Computed values

Task: estimate the SevenNet-0 (machine-learned potential) result for orthorhombic SrBF$_5$ [Pmn2$_1$, #31].
Answer: G$_{VRH}$ 14.38 GPa, E$_{VRH}$ 39.11 GPa, ν$_{VRH}$ 0.360, polycrystalline longitudinal sound velocity 4.262 km s⁻¹, v$_t$ (polycrystal) 1.994 km s⁻¹ and Debye characteristic temperature from elastic data 286.6 K

Q: What does DFT-r2SCAN give for tetragonal SnCr$_4$ [I4/m, #87]?
A: The mass density is 8.355 g/cc, the mean nearest-neighbour distance is 2.508 Å, the cell length a is 6.597 Å, the c is 2.984 Å and the mean bond length between the Sn site and its 14 nearest neighbours is 2.770 Å.